Within ωB97M-V/SMD//B3LYP-D4, Ge-H bond oxidation by H2O2 with HCl in aqueous solution, Ge(GeH3)3-H cluster model of germanium (3 further explicit waters, etchant at 1 mol/L, its parts already together, one-step oxidation) (remark: this method missed its lab check) is found to have a ΔE_elec of the reactant complex vs. separated reactants of -25.1 kJ/mol, an electronic energy of the transition state relative to the separated reactants (Ge-O forms, H-O forms, Ge-H breaks and O-O breaks) of 74.2 kJ/mol and a product complex (PC) electronic energy relative to infinitely separated reactants of -412.9 kJ/mol.
Within ωB97M-V/SMD//B3LYP-D4, the aqueous cleavage of the Ge-O bond of Ge(GeH3)2(OH)-OGeH3 (a cluster model of germanium's native oxide) by acid hydrolysis with H3O⁺ (3 further explicit waters, etchant at 1 mol/L, associative path) (remark: this method missed its lab check) is found to have a ΔE_elec of the reactant complex vs. separated reactants of -58.4 kJ/mol, a relative electronic energy of TS1 (Ge–O bond forming, separated reactants = 0) of -40.6 kJ/mol, an electronic energy of the adduct intermediate relative to the separated reactants of -49.6 kJ/mol, a relative electronic energy of transition state 2 (Ge-O scission and H transfer, separated reactants as zero) of -30.0 kJ/mol and a product complex (PC) electronic energy relative to infinitely separated reactants of -53.8 kJ/mol.
Si-O bond breaking by acid hydrolysis (H3O⁺, aqueous) in the Si(OH)2F-OSi(OH)3 cluster model of SiO2 (1 further explicit water, etchant at 1 mol/L, associative path) was studied in ωB97M-V/SMD//B3LYP-D4 (remark: this method missed its lab check; with so few waters the separated reactants lie too high, so the etchant seems too reactive), where its ΔE_elec of the reactant complex vs. separated reactants equals -39.9 kJ/mol, its relative electronic energy of TS1 (Si–O bond forming, separated reactants = 0) equals -12.2 kJ/mol, its relative electronic energy of the first intermediate (adduct, separated reactants = 0) equals -14.0 kJ/mol, its electronic energy of TS2 (H transfer) relative to the separated reactants equals 24.3 kJ/mol, its electronic energy of the second intermediate (adduct) relative to the isolated reactants equals 18.9 kJ/mol and its ΔE(TS3, H transfer) relative to isolated reactants equals 22.2 kJ/mol.
Within ωB97M-V/SMD//B3LYP-D4, Zr-O bond breaking by H2O2(aq), without O-O scission, in ZrO2 modeled as a ZrF3-OZr(OH)3 cluster (3 further explicit waters, etchant at 1 mol/L, a path on which the metal first binds the new group) (remark: this method missed its lab check; includes the metal's uptake of water; the metal may hold too few waters; forms with a further bridge, which can be much lower, were left out) is found to have a ΔE_elec of the reactant complex vs. separated reactants of -159.3 kJ/mol, a relative electronic energy of TS1 (Zr–O bond forming, separated reactants = 0) of -146.4 kJ/mol, an electronic energy of the 1st intermediate (target bond intact, non-water ligand added to the metal) minus the sum of the electronic energies of the isolated reactants of -167.0 kJ/mol, an electronic energy of TS2 (H transfer) relative to the separated reactants of -159.7 kJ/mol and a ΔE(TS3, H transfer) relative to isolated reactants of -180.6 kJ/mol.
the aqueous cleavage of the Si-Si bond of Si(SiH3)(OH)2-SiH3 (a cluster model of silicon) by F⁻ (no further explicit waters, etchant at 1 mol/L, associative path) was studied in ωB97M-V/SMD//B3LYP-D4 (remark: this method missed its lab check; with so few waters the separated reactants lie too high, so the etchant seems too reactive), where its ΔE_elec of the reactant complex vs. separated reactants equals -58.6 kJ/mol, its relative electronic energy of TS1 (Si–F bond forming, separated reactants = 0) equals -55.5 kJ/mol, its relative electronic energy of the first intermediate (adduct, separated reactants = 0) equals -85.2 kJ/mol, its Eel(TS2, Si–Si breaking) − Eel(separated reactants) equals -72.9 kJ/mol, its relative electronic energy of the second intermediate (bond cleaved, new group at the center, separated reactants set to zero) equals -74.7 kJ/mol and its ΔE(TS3, H transfer) relative to isolated reactants equals -63.2 kJ/mol.
Within ωB97M-V/SMD//B3LYP-D4, aqueous-phase scission of the hafnium–oxygen bond in HfF3-OHf(OH)3 (a molecular model for HfO2) by H3PO4 (3 further explicit waters, etchant at 1 mol/L, a path on which the metal first binds the new group) (remark: this method missed its lab check; includes the metal's uptake of water; the metal may hold too few waters; forms with a further bridge, which can be much lower, were left out) is found to have a ΔE_elec of the reactant complex vs. separated reactants of -194.5 kJ/mol, a relative electronic energy of TS1 (Hf–O bond forming, separated reactants = 0) of -197.9 kJ/mol, an electronic energy of the 1st intermediate (target bond intact, non-water ligand added to the metal) minus the sum of the electronic energies of the isolated reactants of -245.2 kJ/mol, an electronic energy of TS2 (H transfer) relative to the separated reactants of -226.3 kJ/mol, an electronic energy change from separated reactants to the second intermediate, in which the metal has gained a ligand other than water and the bond is still intact of -262.7 kJ/mol and a ΔEel of the Hf–O bond-breaking transition state TS3 vs. separated reactants of -202.9 kJ/mol.
Within ωB97M-V/SMD//B3LYP-D4, the wet-etch step in which HF in water breaks the SiH2-Si bond on a Si(100)-like edge of the H-capped Si10 cage (3 further explicit waters, etchant at 1 mol/L, associative path) (remark: this method missed its lab check) is found to have a ΔE_elec of the reactant complex vs. separated reactants of -20.4 kJ/mol, an electronic energy of the first transition state (Si–F bond formation with 2 hydrogen transfers) with respect to the isolated reactants of 23.9 kJ/mol, a relative electronic energy of the first intermediate (adduct, separated reactants = 0) of 24.4 kJ/mol, a relative electronic energy of the second intermediate (bond cleaved, new group at the center, separated reactants set to zero) of 38.7 kJ/mol, a ΔE(TS3, H transfer) relative to isolated reactants of 51.8 kJ/mol and a product complex (PC) electronic energy relative to infinitely separated reactants of -76.7 kJ/mol.
Within ωB97M-V/SMD//B3LYP-D4, the aqueous cleavage of the Si-O bond of Si(OH)3-OB(OH)3⁻ (a cluster model of borosilicate glass) by HF with HCl (3 further explicit waters, etchant at 1 mol/L, its parts already together, associative path) (remark: this method missed its lab check) is found to have a ΔE_elec of the reactant complex vs. separated reactants of -100.2 kJ/mol, a relative electronic energy of TS1 (Si–F bond forming, separated reactants = 0) of -68.1 kJ/mol, a relative electronic energy of the first intermediate (adduct, separated reactants = 0) of -92.9 kJ/mol, an electronic energy of TS2 (H transfer) relative to the separated reactants of -92.9 kJ/mol, an electronic energy of the second intermediate (adduct) relative to the isolated reactants of -105.1 kJ/mol and a ΔE(TS3, H transfer) relative to isolated reactants of -72.1 kJ/mol.
Within ωB97M-V/SMD//B3LYP-D4, the aqueous-phase hydrolysis of the Si-O linkage by water in the Si(OH)2F-OSi(OH)3 cluster representing SiO2 (1 further explicit water, in pure water, associative path) (remark: this method missed its lab check) is found to have a ΔE_elec of the reactant complex vs. separated reactants of -53.8 kJ/mol, a relative electronic energy of TS1 (Si–O bond forming, separated reactants = 0) of -19.9 kJ/mol, a relative electronic energy of the first intermediate (adduct, separated reactants = 0) of -23.9 kJ/mol, a ΔE(TS2, 2 H transfers) relative to separated reactants of 12.6 kJ/mol, an electronic energy of the second intermediate (adduct) relative to the isolated reactants of -3.6 kJ/mol and a ΔEel of the Si–O bond-breaking transition state TS3 vs. separated reactants of -0.7 kJ/mol.
Within ωB97M-V/SMD//B3LYP-D4, the HCl-assisted H2O2 oxidation of the Si-Si bond of the Si model cluster Si(SiH3)3-SiH3 in aqueous solution (3 further explicit waters, etchant at 1 mol/L, its parts already together, one-step oxidation) (remark: this method missed its lab check) is found to have a ΔE_elec of the reactant complex vs. separated reactants of -28.2 kJ/mol, an electronic energy of the transition state relative to the separated reactants (2 Si-O bonds form, Si-Si breaks, O-O breaks and 2 H transfers) of 73.8 kJ/mol and a product complex (PC) electronic energy relative to infinitely separated reactants of -506.6 kJ/mol.
aqueous-phase Si–C scission by H3PO4 in the Si(OH)2F-CH2SiH3 cluster model of SiC or SiCO (3 further explicit waters, etchant at 1 mol/L, associative path) was studied in ωB97M-V/SMD//B3LYP-D4 (remark: this method missed its lab check), where its ΔE_elec of the reactant complex vs. separated reactants equals -42.4 kJ/mol, its relative electronic energy of TS1 (Si–O bond forming, separated reactants = 0) equals -28.0 kJ/mol, its electronic energy of the adduct intermediate relative to the separated reactants equals -29.9 kJ/mol, its electronic energy of TS2 (Si–C bond cleavage and 2 H transfers) relative to separated reactants equals 99.1 kJ/mol and its product complex (PC) electronic energy relative to infinitely separated reactants equals -115.1 kJ/mol.
Within ωB97M-V/SMD//B3LYP-D4, the silicon nitride wet-etch step in which aqueous HF with HCl breaks the Si-N bond of the model cluster Si(NH2)(OH)2-N(SiH3)2 (3 further explicit waters, etchant at 1 mol/L, its parts already together, associative path) (remark: this method missed its lab check) is found to have a ΔE_elec of the reactant complex vs. separated reactants of -103.8 kJ/mol, a relative electronic energy of TS1 (Si–F bond forming, separated reactants = 0) of -83.0 kJ/mol, a relative electronic energy of the first intermediate (adduct, separated reactants = 0) of -131.1 kJ/mol, an electronic energy of TS2 (H transfer) relative to the separated reactants of -103.5 kJ/mol, an electronic energy of the second intermediate (adduct) relative to the isolated reactants of -143.0 kJ/mol and a ΔEel of the Si–N bond-breaking transition state TS3 vs. separated reactants of -124.9 kJ/mol.